Calculated properties

## FeCo2Ni (space group P4mm), (110) surface plane, 3.5 Å slab
DFT (PBEsol) results
mean density of states in a window of roughly ±0.2 eV centred on E_F: 1.415 states/eV per atom
spin polarization ratio near the Fermi energy: -70.52 %
largest atomic spin magnetic moment: 2.906 μB

## Sr2PbGe2 (space group Cmmm)
v2-sregTM results
mean density of states in a window of roughly ±0.2 eV centred on E_F: 0.391 states/eV per atom

## Mn3Pd7 (space group C2/m), (100) surface, 13.6 Å film
r2SCAN meta-GGA results
remark: not the ground state
mean density of states in a window of roughly ±0.2 eV centred on E_F: 0.596 states/eV per atom
spin polarization ratio near the Fermi energy: -25.54 %
largest atomic spin magnetic moment: 4.284 μB

## WRu12 (space group Im-3), (001) surface plane, 10.7 Å slab
r2SCAN+SOC results
mean density of states in a window of roughly ±0.2 eV centred on E_F: 1.189 states/eV per atom